Simulation summary

* hexagonal Cd3SSe2(10-10) slab [P6_3mc, #186], 7.3 Å thick film: DFT (r2SCAN) electron affinity 4.20 eV
* monoclinic FeCr2Se4 [C2/m, #12]: DFT (LDA) computed band gap 0.00 eV
* Sb2AsS2 [C2/m], Zn substituting for S (3-fold site), 12.5% Zn: HISS+SOC computed widest gap near the Fermi level 0.897 eV, computed gap between filled and empty levels 0.897 eV
* rhombohedral MgLa2GeO6 [R-3, #148], Na substituting for La, 1-in-8 replacement: hybrid DFT (HSE06) computed widest gap near the Fermi level 5.965 eV, computed gap between filled and empty levels 0.000 eV, net spin moment of the cell 2 μB, largest spin moment on one atom 0.225 μB
* monoclinic BaIrSO [P2_1/m, #11]: DFT-PBEsol (remark: doubtful: the cell and its end members may not have kept one structure) energy of mixing from BaIrO2 and BaIrS2 in the Cmcm structure 47.28 meV/atom
* tetragonal Ca3Y(101) slab [P4/nmm, #129], 11.1 Å thick film: v2-sregTM density of states within about 0.2 eV of the Fermi level 1.467 states/eV per atom
* tetragonal SrIr4In6(001) slab [I-42m, #121], 5.0 Å thick film: DFT-PBEsol work function 4.29 eV
* monoclinic ordered Hf0.6Ti0.4S2 [C2/m, #12], 2D slab, 2 ML: HSE06+D3(BJ) computed band gap 1.32 eV
* tetragonal WPd2Ag [P4/mmm, #123]: HSE12s computed band gap 0.00 eV
* orthorhombic Sc3Pt2Al [Immm, #71]: r2SCAN+SOC (remark: doubtful: it includes the strain energy of another functional's geometry) energy of formation -1.09 eV per atom
* LaZrNi2Ge2 [P-3m1], (11-20) surface, 8.3 Å film: hybrid DFT (HSE06) (remark: doubtful: it includes the strain energy of another functional's geometry) surface energy 1.68 J/m²
* monoclinic Zr3C2O(010) slab [C2/m, #12], 9.8 Å thick film: DFT-PBEsol computed band gap 0.00 eV